Calculated properties

[r²SCAN+rVV10] HfZr3S8 (hafnium zirconium sulfide) (R-3m), at 300 K: median velocity of phonons carrying heat along the best-conducting direction = 2.8 km s⁻¹, median phonon lifetime (heat-carrying modes, κ_max direction) = 39 ps
[r²SCAN] AgCuAl2S4 (silver copper aluminum sulfide) (I-42m), at 600 K: median heat-carrier speed in the least thermally conductive direction = 1.7 km s⁻¹, median lifetime of heat-carrying phonons along the direction of lowest thermal conductivity = 15 ps
[r²SCAN+U] Ca2NiMnO6 (calcium nickel manganese oxide) (P312), at 600 K: median velocity of phonons carrying heat along the best-conducting direction = 5.8 km s⁻¹, median phonon lifetime (heat-carrying modes, κ_max direction) = 3.3 ps
[r²SCAN] SrAl2S4 (Fddd), at 300 K: median heat-carrier speed in the least thermally conductive direction = 2.1 km s⁻¹, median lifetime of heat-carrying phonons along the direction of lowest thermal conductivity = 20 ps
[r²SCAN+rVV10] ThSe3 (thorium triselenide) (P2_1/m), at 600 K: median heat-carrier speed in the least thermally conductive direction = 0.97 km s⁻¹, median lifetime of heat-carrying phonons along the direction of lowest thermal conductivity = 24 ps
[r²SCAN] Sr2CaAl2P4 (strontium calcium aluminum phosphide) (C2/m), at 600 K: median velocity of phonons carrying heat along the best-conducting direction = 2.0 km s⁻¹, median phonon lifetime (heat-carrying modes, κ_max direction) = 2.5 ps
[r²SCAN] LaMg2ZnP3 (lanthanum magnesium zinc phosphide) (P6_3/mmc), at 300 K: median heat-carrier speed in the least thermally conductive direction = 2.5 km s⁻¹, median lifetime of heat-carrying phonons along the direction of lowest thermal conductivity = 95 ps
[r²SCAN+U] LaUO2Cl2 (P4mm), at 300 K: median velocity of phonons carrying heat along the best-conducting direction = 2.0 km s⁻¹, median phonon lifetime (heat-carrying modes, κ_max direction) = 4.4 ps
[r²SCAN] PdAuTeO6 (C2/c), at 300 K: median velocity of phonons carrying heat along the best-conducting direction = 1.9 km s⁻¹, median phonon lifetime (heat-carrying modes, κ_max direction) = 24 ps
[r²SCAN] ilmenite-type sodium bismuthate(V), at 300 K: median velocity of phonons carrying heat along the best-conducting direction = 1.9 km s⁻¹, median phonon lifetime (heat-carrying modes, κ_max direction) = 12 ps
[r²SCAN+U+rVV10] KMgTiCl6 (potassium magnesium titanium chloride) (C2/c), at 300 K: median velocity of phonons carrying heat along the best-conducting direction = 1.7 km s⁻¹, median phonon lifetime (heat-carrying modes, κ_max direction) = 2.9 ps
[r²SCAN+rVV10] RbMnSb (P4/nmm), at 300 K: median heat-carrier speed in the least thermally conductive direction = 0.80 km s⁻¹, median lifetime of heat-carrying phonons along the direction of lowest thermal conductivity = 18 ps